{"formula": "NASICON-type KZr2(PO4)3", "xc": "r²SCAN", "oxygen 2p occupation number per atom": 5.0, "occupied O 2p band center relative to the valence band maximum [eV]": -2.70}